Simulation summary

compound  system  functional  remark  computed mean energy of the majority-spin Ga p level in the gap (above the valence band edge) [eV]  computed bottom of the majority-spin Ga p level in the gap (above the valence band edge) [eV]  computed top of the majority-spin Ga p level in the gap (above the valence band edge) [eV]  fractional occupation of the in-gap Ga p level in the majority spin channel [%]  share on Ga of the majority-spin Ga p level in the gap [%]
Ga-doped 3C-SiC (F-43m, 7.6×10²⁰ cm⁻³, 1.56% of C sites substituted)  periodically repeated neutral dopants, lattice constants fixed at the undoped r2SCAN values, no SOC  r²SCAN  not checked against measurements  0.88  0.51  1.14  100  29
heavily Ga-doped 4H-SiC (P6_3mc) with 6.25% substitution on the C sublattice (3.0×10²¹ cm⁻³)  r2SCAN cell dimensions of the dopant-free crystal, periodic neutral dopants, h site 4-fold coordinated by Si, local point group 3m, spin-orbit effects excluded  TASK on r2SCAN geometries  not checked against measurements; another form is close in energy, and other methods may prefer it; the valence band edge is ill-defined  0.32  -0.86  0.95  100  32